Relaxed structures from a DFT study of CH adsorbed on Ir(111) precovered with 9.7 O per nm²

They can include metastable forms and reference structures, such as a clean host or a free molecule. Learned potentials proposed many of the starting structures, and made any amorphous part.

A slab (CHIr96O10), relaxed in rev-vdW-DF2 with the first 64 atoms held:
108
Lattice="10.9144 0 0 -5.4572 9.4522 0 0 0 27.5" pbc="T T F"
Ir 1.364 0.788 6
Ir 4.093 0.788 6
Ir 6.822 0.788 6
Ir 9.55 0.788 6
Ir 0 3.151 6
Ir 2.729 3.151 6
Ir 5.457 3.151 6
Ir 8.186 3.151 6
Ir -1.364 5.514 6
Ir 1.364 5.514 6
Ir 4.093 5.514 6
Ir 6.822 5.514 6
Ir -2.729 7.877 6
Ir 0 7.877 6
Ir 2.729 7.877 6
Ir 5.457 7.877 6
Ir 0 0 8.228
Ir 2.729 0 8.228
Ir 5.457 0 8.228
Ir 8.186 0 8.228
Ir -1.364 2.363 8.228
Ir 1.364 2.363 8.228
Ir 4.093 2.363 8.228
Ir 6.822 2.363 8.228
Ir -2.729 4.726 8.228
Ir 0 4.726 8.228
Ir 2.729 4.726 8.228
Ir 5.457 4.726 8.228
Ir -4.093 7.089 8.228
Ir -1.364 7.089 8.228
Ir 1.364 7.089 8.228
Ir 4.093 7.089 8.228
Ir 0 1.575 10.456
Ir 2.729 1.575 10.456
Ir 5.457 1.575 10.456
Ir 8.186 1.575 10.456
Ir -1.364 3.938 10.456
Ir 1.364 3.938 10.456
Ir 4.093 3.938 10.456
Ir 6.822 3.938 10.456
Ir -2.729 6.301 10.456
Ir 0 6.301 10.456
Ir 2.729 6.301 10.456
Ir 5.457 6.301 10.456
Ir -4.093 8.665 10.456
Ir -1.364 8.665 10.456
Ir 1.364 8.665 10.456
Ir 4.093 8.665 10.456
Ir 1.364 0.788 12.684
Ir 4.093 0.788 12.684
Ir 6.822 0.788 12.684
Ir 9.55 0.788 12.684
Ir 0 3.151 12.684
Ir 2.729 3.151 12.684
Ir 5.457 3.151 12.684
Ir 8.186 3.151 12.684
Ir -1.364 5.514 12.684
Ir 1.364 5.514 12.684
Ir 4.093 5.514 12.684
Ir 6.822 5.514 12.684
Ir -2.729 7.877 12.684
Ir 0 7.877 12.684
Ir 2.729 7.877 12.684
Ir 5.457 7.877 12.684
Ir 2.709 0.012 14.923
Ir 4.109 2.348 14.892
Ir 1.377 2.37 14.903
Ir 6.823 2.37 14.911
Ir 9.537 2.371 14.899
Ir 0.019 4.706 14.895
Ir 2.748 4.734 14.906
Ir 5.444 4.734 14.916
Ir 8.18 4.722 14.911
Ir -4.071 7.083 14.892
Ir -1.354 7.083 14.923
Ir 1.347 7.099 14.912
Ir 4.096 7.069 14.906
Ir 0.011 9.446 14.922
Ir 2.755 9.446 14.895
Ir 5.458 9.438 14.903
Ir 0.009 1.571 17.125
Ir 1.359 3.887 17.144
Ir 2.782 6.271 17.148
Ir -1.307 8.632 17.147
Ir 4.134 8.696 17.143
Ir 2.655 1.574 17.183
Ir 5.486 1.59 17.201
Ir 8.252 1.589 17.192
Ir -1.342 3.876 17.192
Ir 6.855 3.92 17.151
Ir 4.076 3.988 17.18
Ir -2.728 6.271 17.2
Ir 0.009 6.32 17.154
Ir 5.405 6.292 17.18
Ir 1.353 8.648 17.155
Ir -4.129 8.73 17.183
O 4.06 0.758 18.408
O 5.474 3.183 18.439
O 1.369 5.495 18.412
O 6.803 5.483 18.439
O -2.72 7.92 18.408
O 2.747 7.883 18.412
O 6.888 0.768 18.472
C -1.275 2.313 18.469
O 2.693 3.145 18.483
O -1.314 5.468 18.471
O 5.444 7.912 18.482
H -1.286 2.319 19.566

A slab (CHIr96O10), relaxed in rev-vdW-DF2 with the first 64 atoms held:
108
Lattice="10.9144 0 0 -5.4572 9.4522 0 0 0 27.5" pbc="T T F"
Ir 1.364 0.788 6
Ir 4.093 0.788 6
Ir 6.822 0.788 6
Ir 9.55 0.788 6
Ir 0 3.151 6
Ir 2.729 3.151 6
Ir 5.457 3.151 6
Ir 8.186 3.151 6
Ir -1.364 5.514 6
Ir 1.364 5.514 6
Ir 4.093 5.514 6
Ir 6.822 5.514 6
Ir -2.729 7.877 6
Ir 0 7.877 6
Ir 2.729 7.877 6
Ir 5.457 7.877 6
Ir 0 0 8.228
Ir 2.729 0 8.228
Ir 5.457 0 8.228
Ir 8.186 0 8.228
Ir -1.364 2.363 8.228
Ir 1.364 2.363 8.228
Ir 4.093 2.363 8.228
Ir 6.822 2.363 8.228
Ir -2.729 4.726 8.228
Ir 0 4.726 8.228
Ir 2.729 4.726 8.228
Ir 5.457 4.726 8.228
Ir -4.093 7.089 8.228
Ir -1.364 7.089 8.228
Ir 1.364 7.089 8.228
Ir 4.093 7.089 8.228
Ir 0 1.575 10.456
Ir 2.729 1.575 10.456
Ir 5.457 1.575 10.456
Ir 8.186 1.575 10.456
Ir -1.364 3.938 10.456
Ir 1.364 3.938 10.456
Ir 4.093 3.938 10.456
Ir 6.822 3.938 10.456
Ir -2.729 6.301 10.456
Ir 0 6.301 10.456
Ir 2.729 6.301 10.456
Ir 5.457 6.301 10.456
Ir -4.093 8.665 10.456
Ir -1.364 8.665 10.456
Ir 1.364 8.665 10.456
Ir 4.093 8.665 10.456
Ir 1.364 0.788 12.684
Ir 4.093 0.788 12.684
Ir 6.822 0.788 12.684
Ir 9.55 0.788 12.684
Ir 0 3.151 12.684
Ir 2.729 3.151 12.684
Ir 5.457 3.151 12.684
Ir 8.186 3.151 12.684
Ir -1.364 5.514 12.684
Ir 1.364 5.514 12.684
Ir 4.093 5.514 12.684
Ir 6.822 5.514 12.684
Ir -2.729 7.877 12.684
Ir 0 7.877 12.684
Ir 2.729 7.877 12.684
Ir 5.457 7.877 12.684
Ir 2.746 0.014 14.898
Ir 8.18 0 14.878
Ir 1.355 2.359 14.863
Ir 6.824 2.384 14.892
Ir 9.552 2.356 14.922
Ir 0.02 4.724 14.893
Ir 2.739 4.738 14.91
Ir 5.444 4.713 14.883
Ir 8.175 4.722 14.916
Ir -1.378 7.077 14.888
Ir 4.116 7.081 14.88
Ir -0.002 9.449 14.932
Ir 5.458 9.43 14.896
Ir 4.089 2.353 14.95
Ir -4.08 7.086 14.956
Ir 1.357 7.088 14.953
Ir 1.361 3.929 17.094
Ir 4.133 8.646 17.088
Ir 2.719 1.545 17.192
Ir 5.427 1.534 17.164
Ir -0.024 1.556 17.189
Ir 8.233 1.6 17.182
Ir -1.323 3.865 17.178
Ir 4.074 3.946 17.226
Ir 6.842 3.918 17.165
Ir 0.042 6.187 17.16
Ir -2.69 6.258 17.23
Ir 2.689 6.3 17.166
Ir 5.478 6.353 17.184
Ir -4.176 8.679 17.151
Ir -1.375 8.715 17.163
Ir 1.429 8.701 17.188
O 5.478 3.098 18.438
O 4.078 5.573 18.443
O 0.008 7.819 18.371
O -2.756 7.924 18.414
O 2.821 7.915 18.446
O 1.324 0.771 18.497
O 6.843 0.82 18.469
C -1.348 2.342 18.48
O 2.617 3.153 18.463
O -1.296 5.423 18.495
O 6.813 5.484 18.471
H -1.341 2.351 19.578

A slab (CHIr96O10), relaxed in rev-vdW-DF2 with the first 64 atoms held:
108
Lattice="10.9144 0 0 -5.4572 9.4522 0 0 0 27.5" pbc="T T F"
Ir 1.364 0.788 6
Ir 4.093 0.788 6
Ir 6.822 0.788 6
Ir 9.55 0.788 6
Ir 0 3.151 6
Ir 2.729 3.151 6
Ir 5.457 3.151 6
Ir 8.186 3.151 6
Ir -1.364 5.514 6
Ir 1.364 5.514 6
Ir 4.093 5.514 6
Ir 6.822 5.514 6
Ir -2.729 7.877 6
Ir 0 7.877 6
Ir 2.729 7.877 6
Ir 5.457 7.877 6
Ir 0 0 8.228
Ir 2.729 0 8.228
Ir 5.457 0 8.228
Ir 8.186 0 8.228
Ir -1.364 2.363 8.228
Ir 1.364 2.363 8.228
Ir 4.093 2.363 8.228
Ir 6.822 2.363 8.228
Ir -2.729 4.726 8.228
Ir 0 4.726 8.228
Ir 2.729 4.726 8.228
Ir 5.457 4.726 8.228
Ir -4.093 7.089 8.228
Ir -1.364 7.089 8.228
Ir 1.364 7.089 8.228
Ir 4.093 7.089 8.228
Ir 0 1.575 10.456
Ir 2.729 1.575 10.456
Ir 5.457 1.575 10.456
Ir 8.186 1.575 10.456
Ir -1.364 3.938 10.456
Ir 1.364 3.938 10.456
Ir 4.093 3.938 10.456
Ir 6.822 3.938 10.456
Ir -2.729 6.301 10.456
Ir 0 6.301 10.456
Ir 2.729 6.301 10.456
Ir 5.457 6.301 10.456
Ir -4.093 8.665 10.456
Ir -1.364 8.665 10.456
Ir 1.364 8.665 10.456
Ir 4.093 8.665 10.456
Ir 1.364 0.788 12.684
Ir 4.093 0.788 12.684
Ir 6.822 0.788 12.684
Ir 9.55 0.788 12.684
Ir 0 3.151 12.684
Ir 2.729 3.151 12.684
Ir 5.457 3.151 12.684
Ir 8.186 3.151 12.684
Ir -1.364 5.514 12.684
Ir 1.364 5.514 12.684
Ir 4.093 5.514 12.684
Ir 6.822 5.514 12.684
Ir -2.729 7.877 12.684
Ir 0 7.877 12.684
Ir 2.729 7.877 12.684
Ir 5.457 7.877 12.684
Ir 2.71 0.001 14.915
Ir 5.481 0.002 14.913
Ir 4.094 2.337 14.923
Ir -1.363 2.363 14.918
Ir 1.377 2.368 14.909
Ir 6.813 2.372 14.916
Ir 0.015 4.705 14.895
Ir 2.743 4.734 14.907
Ir 5.447 4.735 14.908
Ir 8.174 4.706 14.89
Ir -4.067 7.101 14.913
Ir -1.36 7.08 14.912
Ir 1.345 7.101 14.916
Ir 4.095 7.071 14.897
Ir 2.75 9.448 14.895
Ir 5.44 9.445 14.894
Ir 1.349 3.92 17.145
Ir 6.86 3.944 17.146
Ir 2.781 6.295 17.145
Ir 5.419 6.292 17.145
Ir -1.364 8.599 17.11
Ir -0.049 1.603 17.192
Ir 2.721 1.564 17.225
Ir 5.485 1.559 17.221
Ir 8.242 1.607 17.194
Ir -1.356 3.922 17.197
Ir 4.098 4.024 17.169
Ir -2.689 6.348 17.158
Ir -0.028 6.347 17.155
Ir -4.077 8.638 17.166
Ir 1.354 8.635 17.167
Ir 4.1 8.702 17.15
O 4.1 0.646 18.445
O 5.476 3.201 18.44
O 1.346 5.529 18.399
O 6.853 5.541 18.413
O 2.737 7.87 18.447
O 5.459 7.871 18.449
O 1.312 0.774 18.465
O 6.888 0.771 18.469
C -1.362 2.389 18.496
O 2.729 3.202 18.453
O -1.356 5.527 18.489
H -1.361 2.388 19.593

A slab (CHIr96O10), relaxed in rev-vdW-DF2 with the first 64 atoms held:
108
Lattice="10.9144 0 0 -5.4572 9.4522 0 0 0 27.5" pbc="T T F"
Ir 1.364 0.788 6
Ir 4.093 0.788 6
Ir 6.822 0.788 6
Ir 9.55 0.788 6
Ir 0 3.151 6
Ir 2.729 3.151 6
Ir 5.457 3.151 6
Ir 8.186 3.151 6
Ir -1.364 5.514 6
Ir 1.364 5.514 6
Ir 4.093 5.514 6
Ir 6.822 5.514 6
Ir -2.729 7.877 6
Ir 0 7.877 6
Ir 2.729 7.877 6
Ir 5.457 7.877 6
Ir 0 0 8.228
Ir 2.729 0 8.228
Ir 5.457 0 8.228
Ir 8.186 0 8.228
Ir -1.364 2.363 8.228
Ir 1.364 2.363 8.228
Ir 4.093 2.363 8.228
Ir 6.822 2.363 8.228
Ir -2.729 4.726 8.228
Ir 0 4.726 8.228
Ir 2.729 4.726 8.228
Ir 5.457 4.726 8.228
Ir -4.093 7.089 8.228
Ir -1.364 7.089 8.228
Ir 1.364 7.089 8.228
Ir 4.093 7.089 8.228
Ir 0 1.575 10.456
Ir 2.729 1.575 10.456
Ir 5.457 1.575 10.456
Ir 8.186 1.575 10.456
Ir -1.364 3.938 10.456
Ir 1.364 3.938 10.456
Ir 4.093 3.938 10.456
Ir 6.822 3.938 10.456
Ir -2.729 6.301 10.456
Ir 0 6.301 10.456
Ir 2.729 6.301 10.456
Ir 5.457 6.301 10.456
Ir -4.093 8.665 10.456
Ir -1.364 8.665 10.456
Ir 1.364 8.665 10.456
Ir 4.093 8.665 10.456
Ir 1.364 0.788 12.684
Ir 4.093 0.788 12.684
Ir 6.822 0.788 12.684
Ir 9.55 0.788 12.684
Ir 0 3.151 12.684
Ir 2.729 3.151 12.684
Ir 5.457 3.151 12.684
Ir 8.186 3.151 12.684
Ir -1.364 5.514 12.684
Ir 1.364 5.514 12.684
Ir 4.093 5.514 12.684
Ir 6.822 5.514 12.684
Ir -2.729 7.877 12.684
Ir 0 7.877 12.684
Ir 2.729 7.877 12.684
Ir 5.457 7.877 12.684
Ir 5.476 0.01 14.911
Ir 1.371 2.349 14.885
Ir 4.095 2.339 14.924
Ir -1.359 2.362 14.916
Ir 6.812 2.375 14.919
Ir 0.017 4.728 14.894
Ir 2.743 4.739 14.893
Ir 5.445 4.734 14.914
Ir 8.175 4.706 14.888
Ir -4.069 7.099 14.913
Ir -1.383 7.094 14.907
Ir 1.339 7.1 14.926
Ir 4.112 7.079 14.879
Ir 2.739 9.436 14.911
Ir 5.438 9.445 14.896
Ir -2.73 9.45 14.938
Ir 1.389 3.986 17.067
Ir 6.862 3.957 17.145
Ir 0.021 6.208 17.14
Ir 2.724 6.275 17.102
Ir -0.018 1.598 17.178
Ir 2.701 1.617 17.235
Ir 5.492 1.575 17.226
Ir 8.266 1.624 17.184
Ir -1.326 3.909 17.175
Ir 4.046 4.05 17.174
Ir -2.708 6.327 17.161
Ir 5.422 6.275 17.156
Ir -4.071 8.636 17.172
Ir -1.43 8.611 17.169
Ir 1.406 8.661 17.222
Ir 4.106 8.665 17.159
O 4.088 0.737 18.444
O 5.441 3.228 18.414
O 6.842 5.519 18.446
O -0.022 7.803 18.4
O 5.464 7.864 18.447
O 1.318 0.779 18.473
O 6.924 0.828 18.479
C -1.328 2.382 18.483
O 2.65 3.264 18.479
O -1.333 5.47 18.482
O 2.765 7.766 18.461
H -1.324 2.392 19.58

A slab (CHIr96O10), relaxed in rev-vdW-DF2 with the first 64 atoms held:
108
Lattice="10.9144 0 0 -5.4572 9.4522 0 0 0 27.5" pbc="T T F"
Ir 1.364 0.788 6
Ir 4.093 0.788 6
Ir 6.822 0.788 6
Ir 9.55 0.788 6
Ir 0 3.151 6
Ir 2.729 3.151 6
Ir 5.457 3.151 6
Ir 8.186 3.151 6
Ir -1.364 5.514 6
Ir 1.364 5.514 6
Ir 4.093 5.514 6
Ir 6.822 5.514 6
Ir -2.729 7.877 6
Ir 0 7.877 6
Ir 2.729 7.877 6
Ir 5.457 7.877 6
Ir 0 0 8.228
Ir 2.729 0 8.228
Ir 5.457 0 8.228
Ir 8.186 0 8.228
Ir -1.364 2.363 8.228
Ir 1.364 2.363 8.228
Ir 4.093 2.363 8.228
Ir 6.822 2.363 8.228
Ir -2.729 4.726 8.228
Ir 0 4.726 8.228
Ir 2.729 4.726 8.228
Ir 5.457 4.726 8.228
Ir -4.093 7.089 8.228
Ir -1.364 7.089 8.228
Ir 1.364 7.089 8.228
Ir 4.093 7.089 8.228
Ir 0 1.575 10.456
Ir 2.729 1.575 10.456
Ir 5.457 1.575 10.456
Ir 8.186 1.575 10.456
Ir -1.364 3.938 10.456
Ir 1.364 3.938 10.456
Ir 4.093 3.938 10.456
Ir 6.822 3.938 10.456
Ir -2.729 6.301 10.456
Ir 0 6.301 10.456
Ir 2.729 6.301 10.456
Ir 5.457 6.301 10.456
Ir -4.093 8.665 10.456
Ir -1.364 8.665 10.456
Ir 1.364 8.665 10.456
Ir 4.093 8.665 10.456
Ir 1.364 0.788 12.684
Ir 4.093 0.788 12.684
Ir 6.822 0.788 12.684
Ir 9.55 0.788 12.684
Ir 0 3.151 12.684
Ir 2.729 3.151 12.684
Ir 5.457 3.151 12.684
Ir 8.186 3.151 12.684
Ir -1.364 5.514 12.684
Ir 1.364 5.514 12.684
Ir 4.093 5.514 12.684
Ir 6.822 5.514 12.684
Ir -2.729 7.877 12.684
Ir 0 7.877 12.684
Ir 2.729 7.877 12.684
Ir 5.457 7.877 12.684
Ir 2.722 -0.001 14.916
Ir 5.474 0.011 14.913
Ir 1.374 2.367 14.903
Ir 4.108 2.352 14.897
Ir 6.813 2.373 14.923
Ir 9.532 2.37 14.898
Ir 0.017 4.72 14.901
Ir 2.745 4.735 14.907
Ir 5.441 4.737 14.916
Ir 8.168 4.707 14.889
Ir -4.07 7.08 14.886
Ir -1.362 7.084 14.936
Ir 1.344 7.102 14.937
Ir 4.095 7.069 14.905
Ir 2.738 9.438 14.909
Ir 5.436 9.449 14.881
Ir 0.009 1.561 17.116
Ir 1.366 3.871 17.127
Ir -4.102 8.685 17.087
Ir 4.155 8.703 17.148
Ir 2.643 1.526 17.181
Ir 5.456 1.58 17.25
Ir 8.258 1.609 17.198
Ir -1.358 3.869 17.19
Ir 6.859 3.937 17.161
Ir 4.096 3.992 17.177
Ir -0.011 6.219 17.185
Ir -2.723 6.318 17.155
Ir 2.808 6.267 17.165
Ir 5.437 6.31 17.168
Ir -1.492 8.656 17.151
Ir 1.418 8.707 17.218
O 2.696 3.109 18.444
O 1.405 5.448 18.417
O 6.836 5.537 18.439
O -0.066 7.88 18.353
O 2.817 7.86 18.439
O 3.992 0.741 18.468
O 6.912 0.835 18.507
C -1.261 2.31 18.47
O 5.468 3.211 18.46
O -1.393 5.452 18.48
O 5.535 7.953 18.465
H -1.27 2.322 19.567

A slab (Ir96O10), relaxed in rev-vdW-DF2 with the first 64 atoms held:
106
Lattice="10.9144 0 0 -5.4572 9.4522 0 0 0 27.5" pbc="T T F"
Ir 1.364 0.788 6
Ir 4.093 0.788 6
Ir 6.822 0.788 6
Ir 9.55 0.788 6
Ir 0 3.151 6
Ir 2.729 3.151 6
Ir 5.457 3.151 6
Ir 8.186 3.151 6
Ir -1.364 5.514 6
Ir 1.364 5.514 6
Ir 4.093 5.514 6
Ir 6.822 5.514 6
Ir -2.729 7.877 6
Ir 0 7.877 6
Ir 2.729 7.877 6
Ir 5.457 7.877 6
Ir 0 0 8.228
Ir 2.729 0 8.228
Ir 5.457 0 8.228
Ir 8.186 0 8.228
Ir -1.364 2.363 8.228
Ir 1.364 2.363 8.228
Ir 4.093 2.363 8.228
Ir 6.822 2.363 8.228
Ir -2.729 4.726 8.228
Ir 0 4.726 8.228
Ir 2.729 4.726 8.228
Ir 5.457 4.726 8.228
Ir -4.093 7.089 8.228
Ir -1.364 7.089 8.228
Ir 1.364 7.089 8.228
Ir 4.093 7.089 8.228
Ir 0 1.575 10.456
Ir 2.729 1.575 10.456
Ir 5.457 1.575 10.456
Ir 8.186 1.575 10.456
Ir -1.364 3.938 10.456
Ir 1.364 3.938 10.456
Ir 4.093 3.938 10.456
Ir 6.822 3.938 10.456
Ir -2.729 6.301 10.456
Ir 0 6.301 10.456
Ir 2.729 6.301 10.456
Ir 5.457 6.301 10.456
Ir -4.093 8.665 10.456
Ir -1.364 8.665 10.456
Ir 1.364 8.665 10.456
Ir 4.093 8.665 10.456
Ir 1.364 0.788 12.684
Ir 4.093 0.788 12.684
Ir 6.822 0.788 12.684
Ir 9.55 0.788 12.684
Ir 0 3.151 12.684
Ir 2.729 3.151 12.684
Ir 5.457 3.151 12.684
Ir 8.186 3.151 12.684
Ir -1.364 5.514 12.684
Ir 1.364 5.514 12.684
Ir 4.093 5.514 12.684
Ir 6.822 5.514 12.684
Ir -2.729 7.877 12.684
Ir 0 7.877 12.684
Ir 2.729 7.877 12.684
Ir 5.457 7.877 12.684
Ir 2.745 0.014 14.906
Ir 1.36 2.363 14.854
Ir 4.09 2.356 14.934
Ir 6.825 2.383 14.891
Ir 9.553 2.355 14.901
Ir 0.017 4.729 14.897
Ir 2.738 4.735 14.918
Ir 5.445 4.715 14.89
Ir 8.173 4.726 14.914
Ir -4.085 7.087 14.944
Ir -1.38 7.08 14.895
Ir 1.357 7.086 14.944
Ir 4.113 7.08 14.885
Ir 5.457 9.43 14.902
Ir 0.001 9.45 14.933
Ir 2.719 9.45 14.88
Ir -0.067 1.576 17.113
Ir 8.266 1.626 17.128
Ir -1.315 3.837 17.106
Ir 1.335 3.908 17.108
Ir 4.128 8.681 17.102
Ir 2.71 1.548 17.19
Ir 5.434 1.542 17.165
Ir 4.069 3.939 17.225
Ir 6.87 3.912 17.178
Ir 0.052 6.186 17.168
Ir -2.696 6.266 17.233
Ir 2.694 6.297 17.165
Ir 5.473 6.351 17.18
Ir -4.186 8.673 17.154
Ir -1.367 8.724 17.17
Ir 1.423 8.682 17.184
O 1.243 0.816 18.447
O 6.926 0.861 18.416
O 5.486 3.099 18.439
O 4.077 5.568 18.438
O -0.002 7.823 18.389
O -2.753 7.943 18.416
O 2.825 7.92 18.442
O 2.606 3.148 18.464
O -1.297 5.35 18.456
O 6.816 5.485 18.47
